Calculated properties

Q: What does r2SCAN give for Cs3GdV2O8 (P-3m1)?
A: The local magnetic moment on Gd is 6.86 μ_B.

Q: What does r²SCAN+U give for RbFeMo2O8 (P-3m1)?
A: The average QTAIM charge of Rb is 0.90 e, the average QTAIM charge of Fe is 2.07 e, the average QTAIM charge of Mo is 2.77 e and the average QTAIM charge of O is -1.06 e.